Lu2TeH4 [R-3m] was studied in MACE-MPA-0 (machine-learned potential) (remark: without LO-TO splitting), where its highest phonon wavenumber at q = 0 (without LO–TO splitting) equals 1219 1/cm.
Within DFT (PBEsol), AlPtS2 [R-3m] (remark: without LO-TO splitting) is found to have a highest phonon wavenumber at q = 0 (without LO–TO splitting) of 462 1/cm.
Within WC, CdMgS2 [P4/mmm] (remark: without LO-TO splitting) is found to have a highest phonon wavenumber at q = 0 (without LO–TO splitting) of 274 1/cm.
Within SevenNet-l3i5 (machine-learned potential), Ni5AuSn6 [R-3] (-2.25% biaxial strain in the (0001) plane) (remark: without LO-TO splitting) is found to have a highest phonon wavenumber at q = 0 (without LO–TO splitting) of 226 1/cm.
Within GFN1-xTB (tight binding), Ti6O [P-31m] (+1.2% uniaxial strain along [0001]) (remark: without LO-TO splitting) is found to have a highest phonon wavenumber at q = 0 (without LO–TO splitting) of 311 1/cm.
Within HISS, Mo2P3 [P-6m2] (+0.75% biaxial strain in the (0001) plane) (remark: without LO-TO splitting) is found to have a highest phonon wavenumber at q = 0 (without LO–TO splitting) of 608 1/cm.
Within r2SCAN meta-GGA, V5Ga [Cmmm] (remark: without LO-TO splitting) is found to have a highest phonon wavenumber at q = 0 (without LO–TO splitting) of 318 1/cm.
Within r2SCAN meta-GGA, In5AlP3As3 [P3m1] (remark: without LO-TO splitting) is found to have a highest phonon wavenumber at q = 0 (without LO–TO splitting) of 367 1/cm.
ScRhPtPd [Pmmm] was studied in HSE06 hybrid DFT (remark: without LO-TO splitting), where its highest phonon wavenumber at q = 0 (without LO–TO splitting) equals 234 1/cm.
Within DFT (PBEsol), TiNbWAg [Pmmm] (remark: without LO-TO splitting) is found to have a highest phonon wavenumber at q = 0 (without LO–TO splitting) of 277 1/cm.
Within r2SCAN meta-GGA, La2PdZnAs2O2 [P-4m2] (+1.6% uniaxial strain along [100], other dimensions held) (remark: without LO-TO splitting) is found to have a highest phonon wavenumber at q = 0 (without LO–TO splitting) of 410 1/cm.
Ga4AlN5 [R3m] was studied in r2SCAN meta-GGA (remark: without LO-TO splitting), where its highest phonon wavenumber at q = 0 (without LO–TO splitting) equals 795 1/cm.
Ti6HfNb2In3 [Cmmm] was studied in r2SCAN meta-GGA (remark: without LO-TO splitting), where its highest phonon wavenumber at q = 0 (without LO–TO splitting) equals 246 1/cm.
Within r2SCAN meta-GGA, SnSiO4 [Cmmm] (+2% uniaxial strain along [001]) (remark: without LO-TO splitting) is found to have a highest phonon wavenumber at q = 0 (without LO–TO splitting) of 854 1/cm.
Cs2Y2MgCdSe6 [Amm2] (on the lattice of Cs2Y2MgZnSe6) was studied in r2SCAN meta-GGA (remark: without LO-TO splitting), where its highest phonon wavenumber at q = 0 (without LO–TO splitting) equals 344 1/cm.
RbNa4CuO2Se [P4/mmm] was studied in r2SCAN meta-GGA (remark: without LO-TO splitting), where its highest phonon wavenumber at q = 0 (without LO–TO splitting) equals 663 1/cm.
Within PET-OMat-S (machine-learned potential), LuCoC2 [Amm2] (remark: without LO-TO splitting) is found to have a highest phonon wavenumber at q = 0 (without LO–TO splitting) of 1329 1/cm.
Within rVV10, SnZrSe3Te [P3m1] (remark: without LO-TO splitting) is found to have a highest phonon wavenumber at q = 0 (without LO–TO splitting) of 231 1/cm.
Within optPBE-vdW, antiperovskite Sr3SnO (+1.6% uniaxial strain along [001], other dimensions held) (remark: without LO-TO splitting) is found to have a highest phonon wavenumber at q = 0 (without LO–TO splitting) of 248 1/cm.
MoAs2 (molybdenum diarsenide) [C2/m] (started as C2/m) was studied in DFT (PBEsol) (remark: without LO-TO splitting), where its highest phonon wavenumber at q = 0 (without LO–TO splitting) equals 309 1/cm.
Within DFT (PBEsol), CdHg2Zn2Te5 [R3m] (remark: without LO-TO splitting) is found to have a highest phonon wavenumber at q = 0 (without LO–TO splitting) of 185 1/cm.
chalcopyrite CuBSe2 [I-42d] (-1.5% uniaxial strain along [001]) was studied in r2SCAN meta-GGA (remark: without LO-TO splitting), where its highest phonon wavenumber at q = 0 (without LO–TO splitting) equals 586 1/cm.
RuNiCu4 [P4/mmm] was studied in SevenNet-l3i5 (machine-learned potential) (remark: without LO-TO splitting), where its highest phonon wavenumber at q = 0 (without LO–TO splitting) equals 267 1/cm.
Pt2PdSi [Fmmm] was studied in MACE-MPA-0 (machine-learned potential) (remark: without LO-TO splitting), where its highest phonon wavenumber at q = 0 (without LO–TO splitting) equals 368 1/cm.